| Crystal | Symmetry | System | Method | Remark | Initial-state O 1s binding-energy shift from the perfect crystal (one atom 3.3 Å from the defect's centre, the higher in value of 2 sorts there) [eV] | Initial-state O 1s binding-energy shift from the perfect crystal (one atom 3.4 Å from the defect's centre) [eV] | Initial-state O 1s binding-energy shift from the perfect crystal (one atom 3.7 Å from the defect's centre) [eV] | Initial-state O 1s binding-energy shift from the perfect crystal (one atom 3.9 Å from the defect's centre) [eV] |
|---|---|---|---|---|---|---|---|---|
| alpha-quartz silicon(IV) oxide | P3_221 | V_O-Mg_Si pair, defect charge of -2 | DFT (r2SCAN) | such values missed their lab check | -1.33 | -1.78 | -1.26 | -1.31 |